Calculated properties

Task: estimate the DFT-HSE06 result for the ($\mathrm{Zr_{Hf}}$ + $\mathrm{Cu_{i}}$) complex in m-HfO$_{2}$ (charge 0, spin 1/2, about C1 symmetry, nucleus: Hf with 7 O at 2.07 to 2.27 Å and 1 Cu at 2.72 Å, 3.39 Å from the atom with the most spin) (remark: hardly checked against measurements for such a metal; this charge is never the stable one; the isotropic part lacks core polarization).
Answer: isotropic ¹⁷⁷Hf hyperfine coupling a -9.09 MHz and axial ¹⁷⁷Hf hyperfine coupling b (A∥ = a + 2b) 2.64 MHz

Q: What does r²SCAN on HSE06 geometries give for the ($\mathrm{Mg_{Hf}}$ + $\mathrm{Ti_{Hf}}$) complex in ordered Hf$_{0.5}$Zr$_{0.5}$O$_{2}$ in No. 7 (polar orthorhombic phase, Hf and Zr in alternate (001) planes, charge -1, spin 1/2, about C1 symmetry, nucleus: Hf with 7 O at 2.02 to 2.28 Å, 2.28 Å from the atom with the most spin) (remark: this charge is never the stable one; the isotropic part lacks core polarization)?
A: The isotropic ¹⁷⁷Hf hyperfine coupling a is -15.1 MHz and the axial ¹⁷⁷Hf hyperfine coupling b (A∥ = a + 2b) is -0.73 MHz.